Mg2VCl6 (C2/m, monoclinic) by r2SCAN+U+rVV10 => electron effective mass m* (in-plane) 4.1 m0, me* (DOS) 14 m0, CB effective density of states at 300 K 1.3e+21 cm⁻³, separation between the lowest conduction band and the next one of the same spin 0.00 eV, hole effective mass 20 m0, mh* (∥ layers) 14 m0
Tc2Br3F3 (P2/c, monoclinic) by r2SCAN+rVV10 => electron effective mass m* (in-plane) 32 m0, me* (DOS) 22 m0, CB effective density of states at 300 K 2.7e+21 cm⁻³, separation between the lowest conduction band and the next one of the same spin 0.00 eV, hole effective mass 13 m0, mh* (∥ layers) 13 m0
Ge2MoF8 (P-1, triclinic) by r2SCAN+U+rVV10 => electron effective mass m* (in-plane) 9.0 m0, me* (DOS) 4.4 m0, CB effective density of states at 300 K 2.4e+20 cm⁻³, separation between the lowest conduction band and the next one of the same spin 2.03 eV, E_CBM(opposite spin) − E_CBM 1.06 eV, hole effective mass 5.3 m0
Tl2FeBr2F2 (C2/m, monoclinic) by r2SCAN+U+rVV10 => electron effective mass m* (in-plane) 0.49 m0, me* (DOS) 0.55 m0, CB effective density of states at 300 K 1e+19 cm⁻³, separation between the lowest conduction band and the next one of the same spin 0.11 eV, hole effective mass 13 m0, mh* (∥ layers) 8.6 m0